First-principles data

Crystal & Functional & Remark & Reaction threshold energy from thermochemistry at 0 K [eV] \\
\hline
neutral loss of SiH₃ on electron ionization of gaseous In(SiH₃)₂ (products: In(SiH₃)⁺ + SiH₃ + 2 e⁻) & B2GP-PLYP-D3(BJ)//ωB97X-D3(BJ) & not checked against measurements & 8.31 \\